Simulation summary

Crystal, Space group, System, Functional, Remark, Substitution energy E_sub [eV]
MgTaPd6, P4/mmm, "Mn substituting for Mg, 1 in 4", r2SCAN meta-GGA, -, 0.5
In4Al3P4As3, "Cm, no. 8", "antimony substituting for phosphorus (SbP) (site 3 of 4), sublattice concentration 1/12", DFT-LDA, doubtful: it includes the strain energy of another functional's geometry, 0.9
CeCoSi2, Cmcm, "Ge substituting for Si (3-fold site), 1 in 16", HSE06 hybrid DFT, doubtful: it includes the strain energy of another functional's geometry, 0.1
wolframite-type MgWO4, P2/c, "Ag substituting for Mg, 1 in 4", HSE06 hybrid DFT, -, 7.0